First-principles data

gas-phase oxidative addition of SiH2Cl2 to Ir(Me-amd)(CO)2, giving Ir(Me-amd)(SiH2Cl)Cl(CO)2, Me-amd: N,N'-dimethylacetamidinate by ωB97X-D3(BJ) (remark: the path may end in a higher isomer of the product) => net atomic charge of Ir in the product from Hirshfeld population analysis 0.18 e